{"compound": "hexagonal close-packed yttrium", "system": "(10-10) facet, 9.3 Å thick", "method": "PBEsol", "density of states within about 0.2 eV of the Fermi level [states/eV per atom]": 1.984}